SbSe₂ (C2/m, No. 12)
functional: hybrid DFT (HSE06)
calculated Eg (1L): 1.69 eV

C7H4O2SZn (C2/c)
functional: hybrid DFT (HSE06)
calculated Eg (1L): 3.81 eV

CaAtCl (C2/m, No. 12)
functional: hybrid DFT (HSE06)
calculated Eg (1L): 4.74 eV

GaGeTe (R3̄m, No. 166)
functional: hybrid DFT (HSE06)
calculated Eg (1L): 1.66 eV

Ni(OH)₂ (P3̄m1, No. 164)
functional: hybrid DFT (HSE06)
calculated Eg (1L): 3.14 eV

Ru2TeSe3 (Pm)
functional: r2SCAN+rVV10
calculated Eg (1L): 0.71 eV
calculated smallest direct gap of the isolated layer: 1.06 eV
calculated energy gap of an isolated layer including spin–orbit effects: 0.67 eV

SbOF₃ (Immm, No. 71)
functional: hybrid DFT (HSE06)
calculated Eg (1L): 4.18 eV

CdSb₂F₈ (C2/m, No. 12)
functional: hybrid DFT (HSE06)
calculated Eg (1L): 5.87 eV